DFT results

Formula	Case	Functional	Remark	log10 of the ratio of the uptake rate on Ru(0001) to that on SiOCH at 150 °C	log10 of the ratio of the uptake rate on Ru(0001) to that on SiOCH at 250 °C
bare Ru(0001) versus methylated amorphous SiO2 (a model of SiOCH), with 2.8 Si-CH3 and 1.4 OH per nm²	initial uptake of (1,3-cyclohexadiene)(p-cymene)ruthenium after the inhibitor acetic acid (100 Pa; a full layer wherever it stays), precursor at 10 Pa	transition-state theory on rev-vdW-DF2//r2SCAN+rVV10 (no better than guessing on published processes)	this method missed its lab check on sticking probabilities; first steps on ideal surfaces, not a film's selectivity; one patch of a glass that a learned potential made; the slab may have a lower form; this approach missed its lab check on selectivity; uptake on Ru(0001) is rough; uptake on SiOCH is rough	-16.1	-11.8